DFT results

## wurtzite AlN (P63mc), Li on Al's site next to Mg on Al's site, charge -1, spin 1, about Cs symmetry, nucleus: Li with 4 N at 1.92 to 2.23 Å, part of the defect, 2.15 Å from the atom with the most spin
DD-PBE0 on HSE06 geometries results
contact hyperfine coupling to the lithium-7 nucleus: -3.99 MHz
anisotropic ⁷Li hyperfine constant b (A∥ = a + 2b): -1.74 MHz
⁷Li quadrupole coupling constant (QCC): 0.39 MHz
N↑ − N↓ in the atom's Voronoi cell: 0.071 electrons

## low quartz (SiO₂), Liᵢ-Al_Si associate, charge +1, spin 1/2, about C1 symmetry, nucleus: Li with 4 O at 1.93 to 2.00 Å, 1 Al at 2.58 Å and 1 Si at 2.59 Å, part of the defect, 3.8 Å from the atom with the most spin
PBEsol on HSE06 geometries results
remark: HSE06, which gave the structure, may spread the hole too far
contact hyperfine coupling to the lithium-7 nucleus: -0.48 MHz
anisotropic ⁷Li hyperfine constant b (A∥ = a + 2b): 0.43 MHz
⁷Li quadrupole coupling constant (QCC): 0.09 MHz
N↑ − N↓ in the atom's Voronoi cell: 0.000 electrons

## β-Ga₂O₃, Li_Ga-Hf_Ga associate, charge 0, spin 1/2, on the Ga site with 6 O at a mean 2.00 Å and the Ga site with 6 O at a mean 2.00 Å, about C1 symmetry, nucleus: Li with 6 O at 1.98 to 2.15 Å, part of the defect, 2.13 Å from the atom with the most spin
hybrid DFT (HSE06) results
contact hyperfine coupling to the lithium-7 nucleus: -1.61 MHz
anisotropic ⁷Li hyperfine constant b (A∥ = a + 2b): 2.58 MHz
⁷Li quadrupole coupling constant (QCC): 0.14 MHz
N↑ − N↓ in the atom's Voronoi cell: -0.001 electrons

## MgO (Fm-3m), Li on Mg's site next to interstitial H, charge -1, spin 1/2, about C3v symmetry, nucleus: Li with 1 H at 1.69 Å and 3 O at 2.00 Å, part of the defect, 1.69 Å from the atom with the most spin
hybrid DFT (HSE06) results
remark: this charge is never the stable one
contact hyperfine coupling to the lithium-7 nucleus: 19.7 MHz
anisotropic ⁷Li hyperfine constant b (A∥ = a + 2b): 4.13 MHz
⁷Li quadrupole coupling constant (QCC): -0.04 MHz
N↑ − N↓ in the atom's Voronoi cell: 0.012 electrons
Ns↑ − Ns↓ in the atom's PAW sphere: 0.002 electrons
p contribution to the site's PAW-sphere spin magnetisation: 0.004 electrons

## GaN, Liᵢ-Ca_Ga associate, charge +1, spin 1/2, about Cs symmetry, nucleus: Li with 3 N at 1.95 to 2.01 Å, 5 Ga at 2.34 to 2.47 Å and 1 Ca at 2.47 Å, part of the defect, 4.57 Å from the atom with the most spin
PBEsol on HSE06 geometries results
contact hyperfine coupling to the lithium-7 nucleus: -0.28 MHz
anisotropic ⁷Li hyperfine constant b (A∥ = a + 2b): 0.24 MHz
⁷Li quadrupole coupling constant (QCC): -0.16 MHz
N↑ − N↓ in the atom's Voronoi cell: -0.001 electrons